First-principles data

[PBEsol] ordered In₀.₅Al₀.₅BN₂ (P-4m2): lowest zone-center optical phonon frequency (negative if imaginary) = 132.5 1/cm